solid In2(C6H14NO)2(Me)4 (C6H14NO has SMILES CNCC(C)(C)C[O-]), molecular crystal, space group P21/c, 2 formula units per primitive cell, hypothetical packing copied from the Al analogue / rev-vdW-DF2 / nearest In–C distance between neighboring molecules: 4.29 Å